Computed values

Compound	System	Functional	Longest Ni-C bond length within the adsorbate [Å]	Longest C-C bond length within the adsorbate [Å]	Ni-N bond length within the adsorbate [Å]	N-O bond length within the adsorbate [Å]
NiCp(NO) adsorbed on Al/Ni-terminated NiAl(110) precovered with 6.4 CH3 per nm²	supercell area of 0.94 nm²	rev-vdW-DF2	2.23	1.44	1.83	1.48